amorphous In-Ga-Zn oxide (In:Ga:Zn = 4:1:1), O atom (bonded to 2 In and 1 Zn; 2.88 Å from the defect) at an O vacancy holding two H (charge 0; as two H on metals; the missing O was bonded to 4 In; nearest metals In at 2.1 Å, In at 2.2 Å, In at 2.3 Å, In at 2.4 Å and Ga at 3.2 Å) by HSE06 on r2SCAN geometries (remark: such values missed their lab check; a learned potential made the glass) → ¹⁷O C_Q 4.15 MHz
indium zinc oxide (amorphous, 2 In per 1 Zn), O atom (bonded to 4 In; 3.63 Å from the defect) at an O vacancy with one H 3.8 Å away (charge -1; as H on metal; the missing O was bonded to 3 In and 1 Zn; the metals nearest to the vacant site are Zn at 1.8 Å, In at 1.8 Å, In at 2.2 Å, Zn at 2.9 Å and In at 3.2 Å) by HSE06 on r2SCAN geometries (remark: such values missed their lab check; a learned potential made the glass; it may ionize in a larger cell; metals trap two of the electrons, and in HSE06 such forms are almost never as stable as charge +1) → ¹⁷O C_Q -1.27 MHz
amorphous Ga2O3, O atom (bonded to 3 Ga; 2.90 Å from the defect) at an O vacancy holding one H (charge -1; as H on metal; the missing O was bonded to 3 Ga; nearest metals Ga at 1.7 Å, Ga at 1.9 Å, Ga at 2.1 Å, Ga at 3.1 Å and Ga at 3.3 Å) by LAK on r2SCAN geometries (remark: such values missed their lab check; a learned potential made the glass; metals trap two of the electrons; includes a lasting rearrangement of the glass) → ¹⁷O C_Q 4.57 MHz
amorphous In2O3, O atom (bonded to 3 In at 2.10 to 2.12 Å), defect-free, quenched sample 7 by r2SCAN with semicore states (remark: such values missed their lab check; a learned potential made the glass) → ¹⁷O C_Q 4.86 MHz
indium gallium oxide (amorphous, 1 In per 1 Ga), O atom (bonded to 3 Ga; to 1 In and 3 Ga without the defect; 3.03 Å from the defect) at an O vacancy holding one H (charge +1; as H on metal; the missing O was bonded to 3 In and 1 Ga; nearest metals In at 2.5 Å, In at 2.5 Å, In at 2.7 Å, Ga at 2.7 Å and In at 3.0 Å) by r²SCAN (remark: such values missed their lab check; a learned potential made the glass; includes a lasting rearrangement of the glass) → ¹⁷O C_Q 4.57 MHz, asymmetry parameter of the nuclear quadrupole interaction 0.72
non-crystalline In–Ga–Zn oxide with [In]:[Ga]:[Zn] = 3:2:1, O atom (bonded to 2 In, 1 Ga and 1 Zn; to 1 In, 1 Ga and 1 Zn without the defect; 2.43 Å from the defect) at interstitial H (charge -1; as H on metal; nearest metals In at 1.9 Å, In at 1.9 Å, Zn at 2.3 Å, In at 2.7 Å and Ga at 3.3 Å) by LAK on r2SCAN geometries (remark: such values missed their lab check; a learned potential made the glass; usually not the lowest form at this charge) → ¹⁷O C_Q -2.33 MHz
gallium zinc oxide (amorphous, 2 Ga per 1 Zn), O atom (neighbours Ga at 1.92 Å (which has 4 O), Zn at 1.95 Å (3 O), Zn at 2.00 Å (4 O), Ga at 2.12 Å (5 O); 2.38 Å from the defect) at an O vacancy holding two H (charge 0; as two H on metals; the missing O was bonded to 2 Ga and 1 Zn; nearest metals Ga at 2.0 Å, Zn at 2.0 Å, Ga at 2.3 Å, Ga at 3.2 Å and Ga at 3.2 Å) by r²SCAN (remark: such values missed their lab check; a learned potential made the glass; the sign means little, as η is near 1) → ¹⁷O C_Q 2.42 MHz, asymmetry parameter of the nuclear quadrupole interaction 0.96
gallium zinc oxide (amorphous, 5 Ga per 1 Zn), O atom (bonded to 2 Ga and 1 Zn; 3.76 Å from the defect) at an O vacancy holding one H (charge +1; as H on metal; the missing O was bonded to 3 Ga; nearest metals Ga at 1.8 Å, Ga at 2.1 Å, Ga at 2.9 Å, Ga at 3.1 Å and Ga at 3.7 Å) by HSE06 on r2SCAN geometries (remark: such values missed their lab check; a learned potential made the glass; includes a lasting rearrangement of the glass) → ¹⁷O C_Q 6.27 MHz
non-crystalline In–Ga–Zn oxide with [In]:[Ga]:[Zn] = 1:2:1, O atom (bonded to 2 In and 2 Ga at 2.00 to 2.30 Å), defect-free, quenched sample 8 by r2SCAN with semicore states (remark: such values missed their lab check; a learned potential made the glass) → ¹⁷O C_Q 2.73 MHz
indium zinc oxide (amorphous, 1 In per 3 Zn), O atom (bonded to 1 In and 3 Zn; 2.95 Å from the defect) at an O vacancy with one H 3.7 Å away (charge -1; as H on metal; the missing O was bonded to 4 Zn; the metals nearest to the vacant site are Zn at 1.3 Å, Zn at 1.7 Å, Zn at 1.7 Å, Zn at 2.8 Å and In at 3.3 Å) by HSE06 on r2SCAN geometries (remark: such values missed their lab check; a learned potential made the glass; it may ionize in a larger cell; metals trap two of the electrons, and in HSE06 such forms are almost never as stable as charge +1; includes a lasting rearrangement of the glass) → ¹⁷O C_Q -1.52 MHz
non-crystalline In–Ga–Zn oxide with [In]:[Ga]:[Zn] = 5:1:3, O atom (bonded to 2 In and 2 Zn; 2.97 Å from the defect) at interstitial H (charge +1; as a hydroxyl; nearest metals In at 2.5 Å, In at 2.6 Å, Zn at 2.6 Å, In at 2.7 Å and Zn at 2.7 Å) by LAK on r2SCAN geometries (remark: such values missed their lab check; a learned potential made the glass) → ¹⁷O C_Q 2.68 MHz
non-crystalline In–Ga–Zn oxide with [In]:[Ga]:[Zn] = 2:1:3, O atom (bonded to 2 In and 2 Zn; 3.07 Å from the defect) at interstitial H (charge -1; as a hydroxyl; nearest metals In at 2.5 Å, In at 2.5 Å, Zn at 2.9 Å, In at 2.9 Å and Zn at 3.0 Å) by LAK on r2SCAN geometries (remark: such values missed their lab check; a learned potential made the glass; metals trap two of the electrons, and in HSE06 such forms are almost never as stable as charge +1; includes a lasting rearrangement of the glass) → ¹⁷O C_Q -2.37 MHz
amorphous In-Ga-Zn oxide (In:Ga:Zn = 1:1:4), O atom (bonded to 2 In and 2 Zn; 3.33 Å from the defect) at an O vacancy holding one H (charge +1; as H on metal; the missing O was bonded to 1 In and 2 Zn; nearest metals Zn at 1.7 Å, Zn at 1.7 Å, Zn at 2.8 Å, In at 3.0 Å and In at 3.3 Å) by r²SCAN (remark: such values missed their lab check; a learned potential made the glass; includes a lasting rearrangement of the glass) → ¹⁷O C_Q -1.66 MHz, asymmetry parameter of the nuclear quadrupole interaction 0.44
amorphous In-Ga-Zn oxide (In:Ga:Zn = 1:3:6), O atom (bonded to 1 Ga and 2 Zn; 3.36 Å from the defect) at an O vacancy holding one H (charge +1; as H on metal; the missing O was bonded to 4 Zn; nearest metals Zn at 1.8 Å, Zn at 2.1 Å, Zn at 2.7 Å, Zn at 2.8 Å and Ga at 3.5 Å) by LAK on r2SCAN geometries (remark: such values missed their lab check; a learned potential made the glass) → ¹⁷O C_Q 4.76 MHz
indium zinc oxide (amorphous, 1 In per 5 Zn), O atom (bonded to 4 Zn; 3.57 Å from the defect) at an O vacancy holding one H (charge -1; as H on metal; the missing O was bonded to 4 Zn; nearest metals Zn at 1.7 Å, Zn at 1.8 Å, Zn at 1.9 Å, Zn at 2.1 Å and Zn at 3.2 Å) by HSE06 on r2SCAN geometries (remark: such values missed their lab check; a learned potential made the glass; it may ionize in a larger cell; metals trap two of the electrons, and in HSE06 such forms are almost never as stable as charge +1) → ¹⁷O C_Q -1.68 MHz
non-crystalline In–Ga–Zn oxide with [In]:[Ga]:[Zn] = 2:3:1, O atom (bonded to 2 In, 1 Ga and 1 Zn at 1.85 to 2.24 Å), defect-free, quenched sample 3 by r2SCAN with semicore states (remark: such values missed their lab check; a learned potential made the glass) → ¹⁷O C_Q -2.66 MHz
amorphous-phase InGaZnO₄, O atom (bonded to 2 In and 2 Zn; 3.30 Å from the defect) at interstitial H (charge +1; as a hydroxyl; nearest metals In at 2.5 Å, Zn at 2.5 Å, Zn at 2.5 Å, Ga at 2.8 Å and Zn at 3.1 Å) by LAK on r2SCAN geometries (remark: such values missed their lab check; a learned potential made the glass) → ¹⁷O C_Q 2.98 MHz
amorphous Ga-Zn oxide (Ga:Zn = 1:5), O atom (bonded to 4 Zn; 2.89 Å from the defect) at an O vacancy holding one H (charge -1; as H on metal; the missing O was bonded to 4 Zn; nearest metals Zn at 1.9 Å, Zn at 2.0 Å, Zn at 2.1 Å, Zn at 2.2 Å and Zn at 3.4 Å) by LAK on r2SCAN geometries (remark: such values missed their lab check; a learned potential made the glass; it may ionize in a larger cell; metals trap two of the electrons, and in HSE06 such forms are almost never as stable as charge +1) → ¹⁷O C_Q 0.71 MHz
indium zinc oxide (amorphous, 5 In per 1 Zn), O atom (bonded to 3 In; to 4 In without the defect; 2.67 Å from the defect) at interstitial H (charge -1; as H on metal; nearest metals In at 1.8 Å, In at 1.9 Å, In at 3.0 Å, In at 3.5 Å and Zn at 3.6 Å) by LAK on r2SCAN geometries (remark: such values missed their lab check; a learned potential made the glass; usually not the lowest form at this charge) → ¹⁷O C_Q 4.40 MHz
non-crystalline In–Ga–Zn oxide with [In]:[Ga]:[Zn] = 2:1:2, O atom (bonded to 1 In, 1 Ga and 2 Zn; 3.11 Å from the defect) at two interstitial H from a split H2 (charge 0; as one H on metal and a hydroxyl; the metals nearest to either H are In at 1.9 Å, Zn at 2.4 Å, Zn at 2.4 Å, Zn at 2.5 Å and Zn at 2.5 Å) by LAK on r2SCAN geometries (remark: such values missed their lab check; a learned potential made the glass) → ¹⁷O C_Q 1.32 MHz
amorphous In-Ga-Zn oxide (In:Ga:Zn = 3:1:1), O atom (bonded to 3 In and 1 Ga; 3.78 Å from the defect) at an O vacancy with one H 3.6 Å away (charge -1; as H on metal; the missing O was bonded to 2 In and 1 Zn; the metals nearest to the vacant site are In at 1.6 Å, In at 2.1 Å, In at 2.2 Å, Zn at 2.6 Å and Zn at 3.1 Å) by HSE06 on r2SCAN geometries (remark: such values missed their lab check; a learned potential made the glass; it may ionize in a larger cell; metals trap two of the electrons, and in HSE06 such forms are almost never as stable as charge +1; the sign means little, as η is near 1) → ¹⁷O C_Q -2.69 MHz
amorphous In-Ga-Zn oxide (In:Ga:Zn = 1:4:1), O atom (bonded to 1 In and 2 Ga; 3.42 Å from the defect) at interstitial H (charge -1; as H on metal; nearest metals Ga at 1.7 Å, Zn at 1.9 Å, Zn at 2.6 Å, Ga at 3.1 Å and Ga at 3.3 Å) by LAK on r2SCAN geometries (remark: such values missed their lab check; a learned potential made the glass; usually not the lowest form at this charge) → ¹⁷O C_Q 5.02 MHz
non-crystalline In–Ga–Zn oxide with [In]:[Ga]:[Zn] = 1:1:2, O atom (bonded to 4 Zn at 1.94 to 2.06 Å), defect-free, quenched sample 7 by LAK on r2SCAN geometries (remark: such values missed their lab check; a learned potential made the glass) → ¹⁷O C_Q 2.83 MHz
gallium zinc oxide (amorphous, 1 Ga per 1 Zn), O atom (bonded to 2 Ga and 1 Zn at 1.83 to 1.97 Å), defect-free, quenched sample 7 by LAK on r2SCAN geometries (remark: such values missed their lab check; a learned potential made the glass) → ¹⁷O C_Q 5.45 MHz